Computed values

Sn₃Yb₅ (space group I4/mcm); r²SCAN; magnetization 0.006 T; Fermi-level spin polarization -87 %